Computed values

## Sr3Ag3Sn8 [C2/m]
r2SCAN results
closest Ag–Sn contact distance: 2.78 Å
smallest tin–tin separation d_min: 3.02 Å
closest Sr–Sn contact distance: 3.47 Å

## TiPtSi [Pnma]
r2SCAN results
Ti-site Vzz: -1.78 ×10²¹ V/m²
titanium electric field gradient (EFG) asymmetry parameter: 0.13
abs(CQ) for Ti: 10.6 MHz
Ti NQR frequency ν_NQR (highest line): 2.27 MHz
Si-site Vzz: -0.68 ×10²¹ V/m²
silicon electric field gradient (EFG) asymmetry parameter: 0.91

## C17H15BrO2S [P-1]
r²SCAN+rVV10 results
avg. Bader vol. (C): 10.1 Å3
avg. Bader vol. (H): 6.5 Å3
avg. Bader vol. (O): 16.3 Å3
avg. Bader vol. (S): 15.8 Å3
avg. Bader vol. (Br): 34.1 Å3

## Cl2Cs5PS4 [Amm2]
r²SCAN+rVV10 shifted to the HSE06 gap results
n (E ∥ a, λ = 589 nm): 1.81
RI at 589 nm (along b): 1.80
refractive index along the c axis at 589 nm: 1.80

## Zr3Fe8Sn [R3m]
r2SCAN results
normalized volume derivative of the magnetic moment, (V/M)(dM/dV): 0.98
modulus of hydrostatic compression: 143 GPa

## MnFe4Al3 [P4/mmm]
r2SCAN results
per-atom electron population of the occupied Mn(3d) states: 5.7
occupied Mn 3d band centre relative to EF: -2.86 eV
per-atom electron population of the occupied Fe(3d) states: 6.8
occupied Fe 3d band centre relative to EF: -2.86 eV
per-atom electron population of the occupied Al(3p) states: 2.5
occupied Al 3p band centre relative to EF: -4.30 eV

## Co4GeMn4Si3 [Pm]
r2SCAN results
ΔHf: -0.40 eV/atom

## Ca3S4Sb2Te2 [R-3m]
r²SCAN+rVV10 shifted to the HSE06 gap results
n⊥c (λ = 589 nm): 4.22
refractive index along the c axis at 589 nm: 3.55